DFT results

Task: estimate the r2SCAN result for Zr₃₆Au₁₇BC₁₈ (space group #187).
Answer: ρ 9.37 g/cc, cohesive energy 6.37 eV/atom and DOS at E_F 0.745 per eV per atom

Task: estimate the r2SCAN result for HfMo7 (space group C2/m).
Answer: ρ 10.93 g/cc, signed distance to the hull of all other phases (positive above) 28 meV/atom and DOS at E_F 0.45 per eV per atom

Task: estimate the r2SCAN+rVV10 result for Tb₅Ag₂Sb (space group #69).
Answer: average volume per atom 26.4 Å3/atom

Task: estimate the r2SCAN+rVV10 result for HgZn15Ga2Al2S16Cl12 (space group P-4).
Answer: formation enthalpy -1.14 eV/atom

Q: What does r2SCAN+rVV10 give for BiScSnO₆ (space group #150)?
A: The ρ is 7.02 g/cc, the signed distance to the hull of all other phases (positive above) is 70 meV/atom and the cohesive energy is 5.10 eV/atom.

Task: estimate the r2SCAN result for the Cu₃As(101̄0) surface (space group #185) (remark: perhaps lowered by a distortion).
Answer: γ_surf 0.69 J m⁻²

Q: What does r2SCAN give for a neutral O vacancy in Y3CuO6 (space group P-1)?
A: The change in net magnetic moment per vacancy is 2 Bohr magnetons.

Task: estimate the HSE06 result for Lu12Zr11PO41N (space group P1).
Answer: calculated band gap 4.82 eV

Task: estimate the r2SCAN result for Ti₂Si₃As (space group #63).
Answer: ρ 4.71 g/cc, cohesive energy 4.98 eV/atom and DOS at E_F 0.252 per eV per atom

Q: What does r2SCAN give for a neutral Mg vacancy in Mg2Si2AsP3 (space group C2)?
A: The change in net magnetic moment per vacancy is 2 Bohr magnetons.

Task: estimate the HSE06 result for ThTe₂ (space group #62).
Answer: calculated min. direct gap 0.53 eV and calculated energy gap including spin-orbit interaction 0.22 eV

Q: What does RPBE give for the NiIrPt(0001) surface (space group #164) (slab: large)?
A: The E_ads(H) from RPBE is -0.08 eV, the RPBE-calculated adsorption energy E_ads for OOH is 4.35 eV and the RPBE-calculated ΔE_ads(H) − ΔE_ads(OOH) is -4.44 eV.